Calculated properties

r2SCAN+rVV10 predicts that ScSbTe (P4/nmm) has a field gradient Vzz at Sb of -34.88 10²¹ V/m², an asymmetry η of the gradient at Sb of 0.00 and a frequency of ¹²¹Sb's highest NQR line of 137.4 MHz.

r2SCAN+rVV10 predicts that Ti10CuGa2Sb5 (Cm) (element: Sb) has a field gradient Vzz at Sb of 7.59 10²¹ V/m², an asymmetry η of the gradient at Sb of 0.86, a quadrupole coupling of ¹²¹Sb of 99.6 MHz and a frequency of ¹²¹Sb's highest NQR line of 27.5 MHz.